Calculated properties

HfSiO4 (I41/amd), N on O's site next to Si on Hf's site, charge 0, spin 1/2, about Cs symmetry, nucleus: Si with 5 O at 1.80 to 2.00 Å, 1 N at 1.93 Å and 1 Si at 2.61 Å, part of the defect, 1.93 Å from the atom with the most spin by HSE06 → local spin population from Voronoi analysis -0.012 electrons, N_s↑ − N_s↓ in the atom's PAW sphere -0.005 electrons, p-projected spin magnetization within the atom's PAW sphere -0.007 electrons, N_d↑ − N_d↓ in the atom's PAW sphere -0.001 electrons
wurtzite AlN (P63mc), Cd on Al's site, charge 0, spin 1/2, about C3v symmetry, nucleus: N with 3 Al at 1.90 Å and 1 Cd at 2.26 Å, with the most spin by HSE06 → a_iso(¹⁴N) 16.5 MHz, ¹⁴N anisotropic hyperfine constant b (A∥ = a + 2b) 28.2 MHz, C_Q(¹⁴N) 5.19 MHz, EFG asymmetry (V_xx − V_yy)/V_zz 0.00, local spin population from Voronoi analysis 0.581 electrons, N_s↑ − N_s↓ in the atom's PAW sphere 0.013 electrons
Ge substituted at the Ti position in non-crystalline Ti₄₇N₃₃O₂₀, sample mean, one value per site by r²SCAN (remark: not checked against measurements; a learned potential made the glass) → substitutional energy with respect to bulk germanium and bulk titanium 4.75 eV
wet-etch step in which HF₂⁻(aq) cleaves the Si-Si bond of SiF₃-SiF₃ (cluster model of Si), 3 additional explicit water molecules, 1 M etchant, associative mechanism by LC-ωPBE-D3(BJ)/SMD//B3LYP-D4 (remark: this method missed its lab check) → relative free energy of the product complex (PC) at 25 °C, with the sum of the isolated reactants set to zero -175.6 kJ mol⁻¹
bare Si(111)-(2×2) surface with adatoms, reaction SiH2I2(g) → SiH2I* + I* (dissociative adsorption; SiH2I goes to the Si rest atom and I to the Si adatom) at an adatom and the nearest rest atom (bare Si and bare Si), in-plane supercell area 1.54 nm² by rev-vdW-DF2//r2SCAN+rVV10 (remark: not checked against measurements) → ΔE_ads before reaction (negative if bound) -0.62 eV, reaction energy ΔE, separated reactants → product -2.27 eV
elementary step HI* → H* + I* over the silicon-terminated (112) facet of tetragonal WSi₂ with fluorine preadsorbed at 14.5 atoms nm⁻², slab cell with a surface area of 1.24 nm² by rev-vdW-DF2 (remark: this method missed its lab check on clean surfaces' barriers; the surface itself rearranges; the layer rearranges into a lower form than its reference; the layer has a lower arrangement that the search missed; counts from the reactant's rearranged layer; the top may be too high, as its layer is in a higher form than the reactant's; may include a further rebuilding of the surface) → activation energy from the adsorbed reactant 0.60 eV
monoclinic hafnium oxide, Nb replacing Hf neighboring F replacing O (Nb_Hf–F_O), charge -1, spin 1/2, on the O site with 3 Hf at a mean 2.08 Å, about C1 symmetry, nucleus: Hf with 6 O at 2.04 to 2.20 Å and 1 F at 2.22 Å, 3.58 Å from the atom with the most spin by HSE06 (remark: hardly checked against measurements for such a metal; this charge is never the stable one; the isotropic part lacks core polarization) → A_iso(¹⁷⁷Hf) 6.34 MHz, ¹⁷⁷Hf dipolar HFC A_dip (A∥ = A_iso + 2A_dip) 0.24 MHz
third intermediate in the aqueous cleavage of the Si-N bond of Si(NH2)(OH)2-NH2 (a cluster model of silicon nitride) by two HF, 3 further explicit waters, etchant at 1 mol/L, its parts already together, associative path; at this point: adduct by ωB97M-V/SMD//B3LYP-D4 → Si-N Wiberg bond order (bond to the leaving group) 0.44, charge of the central Si in Knizia's intrinsic atomic orbital scheme 1.89 e, q_IAO(leaving N) -0.76 e
the reaction CH2C* → CHC* + H* on Sc/Si-terminated ScSi(010) (axes c < a < b) by RPBE//rev-vdW-DF2 (remark: not checked against measurements) → reaction energy at infinite separation of the adsorbed species 0.14 eV
AbA AbA-stacked WSSe bilayer with the lower layer ordered S-W-Se and the upper layer Se-W-S, from the bottom, P_⊥ = 4 GPa, sites bottom → top, anions uppercase by optB86b-vdW (remark: not checked against measurements; sensitive to the choice of valence shells) → enthalpy relative to AbA BcB stacking 186.27 meV per unit cell, interlayer spacing d (between the facing atomic planes) 3.438 Å
Ge–Si bond cleavage in GeH(SiH₃)₂-SiH₃ (a cluster model of SiGe) by NH₂O⁻ in aqueous solution, 3 additional explicit water molecules, 1 M etchant, direct pathway without adduct formation by ωB97M-V/SMD//B3LYP-D4 (remark: this method missed its lab check; ωB97M-V's barriers for Ge and SiGe are far above those from measured etch rates) → gas-phase electronic contribution to ΔG‡ at 25 °C 35.9 kJ mol⁻¹, implicit solvation term in ΔG‡ (25 °C) 52.2 kJ mol⁻¹, ΔZPE term of the free-energy barrier ΔG‡ at 25 °C -7.7 kJ mol⁻¹, finite-temperature enthalpy correction to the Gibbs free energy barrier (without ZPVE) at 25 °C 1.8 kJ mol⁻¹, entropic component of the activation free energy (−TΔS, 25 °C) 50.3 kJ mol⁻¹
inward diffusion of oxygen at the Al-terminated (110) face of γ-TiAl, indices of the four-atom cell, the most weakly bound atom of an adsorbed layer of 10.2 O atoms/nm² (7 per cell), with the others left on the surface, from its most stable site up to 2.15 Å deep to that 2.15 to 5 Å deep by rev-vdW-DF2 (remark: not checked against measurements; metastable, as a structure with another adatom moved lies lower) → ZPE-uncorrected overall barrier 1.25 eV, barrier zero-point correction ΔZPE -0.02 eV, pre-exponential factor at 300 °C 6.4e+12 s⁻¹
pristine Mo(110), C atom (bonded to 3 H and C; one of 3 alike) of intact adsorbed (2,4-dimethylpentadienyl)(ethylcyclopentadienyl)ruthenium, at a coverage of 0.89/nm² by RPBE ΔSCF on r2SCAN+rVV10 geometries (remark: not checked against measurements; partly dissociated, with a bond stretched by over 18%; the hole is probably overscreened in this small cell; a charge-transfer final state, so the main line may lie higher) → core-level C 1s binding-energy shift (relative to C bonded to 3 H and C in gaseous Ru(EtCp)(dmpd), C-C 1.50 Å, after adding the adsorbate-free surface's work function) -0.10 eV
Si–N bond scission in aqueous SiF₃-NHBH₂, a molecular model of SiBN, by H2O with the aid of H₃PO₄, 3 additional explicit water molecules, 1 M etchant, associative mechanism by ωB97M-V/C-PCM//B3LYP-D4 (remark: this method missed its lab check) → Gibbs free energy of the fourth transition state (Si-N bond cleavage) relative to the separated reactants at 25 °C 29.6 kJ mol⁻¹, relative free energy of the product complex (PC) at 25 °C, with the sum of the isolated reactants set to zero -18.1 kJ mol⁻¹
a-In–Ga–Zn–O with cation ratio In:Ga:Zn = 10:1:1, O atom (bonded to 3 In; 3.09 Å from the defect) at an O vacancy with one H 2.6 Å away (charge -1; as H on metal; the missing O was bonded to 3 In; the metals nearest to the vacant site are In at 1.9 Å, In at 2.2 Å, In at 2.3 Å, In at 2.9 Å and Zn at 3.2 Å) by r²SCAN (remark: not checked against measurements; a learned potential made the glass; it may ionize in a larger cell; metals trap two of the electrons, and in HSE06 such forms are almost never as stable as charge +1; without the cell's charged background, about 0.2 eV higher per unit of positive charge; with the core hole its sign may differ) → initial-state O 1s core-level shift (CLS) from the mean O binding energy in the defect-free film -0.24 eV, initial-state chemical shift of the O 1s XPS binding energy from the same atom's defect-free value -0.19 eV
tungsten (Im3̄m), atomic F_ads on the (110) face, (5 4 1̄) vicinal without reconstruction, 11.6 Å wide terraces separated by steps running along [11̄1], step-bound F with 2-fold coordination to edge W, F–F spacing 8.2 Å along the step by PBEsol → Δz above the unrelaxed step-edge atoms 1.29 Å, lateral distance from the unrelaxed step edge (positive towards the lower terrace) 0.64 Å, nearest F–W separation 2.10 Å